Computed values

DFT-r2SCAN gives cubic niobium cobalt silicide (Nb<sub>3</sub>Co<sub>2</sub>Si) in Fd-3m a computed energy gap of 0.00 eV.

G0W0 with spin-orbit coupling gives tetragonal magnesium mercury selenide (Mg<sub>3</sub>Hg<sub>2</sub>Se<sub>5</sub>) in I-4m2 a computed energy gap of 1.64 eV.

DFT-r2SCAN gives trigonal Tc<sub>2</sub>Fe<sub>3</sub>Al<sub>4</sub> intermetallic in P-3m1 a computed energy gap of 0.00 eV.

r2SCAN+rVV10 predicts that hexagonal aluminum zirconium nitride (AlZr<sub>4</sub>N<sub>3</sub>) in P6<sub>3</sub>/mmc has a computed energy gap of 0.00 eV.

DFT-r2SCAN predicts that Ni4PdPt3 in P4/mmm has a computed energy gap of 0.00 eV.

DFT-HSE06 gives monoclinic bismuth ruthenium telluride (BiRuTe) in P2<sub>1</sub>/c a computed energy gap of 0.83 eV.

r2SCAN+rVV10 predicts that triclinic Rb<sub>2</sub>SiSeS<sub>2</sub> in P-1 has a computed energy gap of 3.07 eV.

DFT-HSE06 gives monoclinic Ag<sub>3</sub>SbTe<sub>2</sub>S<sub>2</sub> in C2 a computed energy gap of 0.97 eV.